Calculated properties

- BiGaSnTe [R3m], Si substituting for Sn, 1 in 7: r2SCAN+D3(BJ) unit-cell parameter a 4.269 Å, c 25.49 Å, average distance from the dopant site to its 4 nearest neighbors 2.594 Å, ΔV/V (per-atom volumes) -1.463 %